DFT results

According to HSE06, scheelite LiYF₄ has a theoretical energy band gap of 10.29 eV. Measurements on LiYF4 (I41/a) find an optical gap of 10.5 eV (host band transition energy).
At the SG4 level, a tetragonal YbAu₂Si₂(100) slab (space group No. 139) (10.6 Å slab) (remark: doubtful) shows a DOS near EF (about ±0.2 eV) of 0.411 states/eV per atom.